First-principles data

LDA run on PdCuIn2 (P-6m2, no. 187) (remark: doubtful) finished: mean Fermi velocity = 6.726 10⁵ m/s
PBEsol run on HfWCSi (R3m, no. 160), pressurized to 10 GPa finished: mean Fermi velocity = 3.936 10⁵ m/s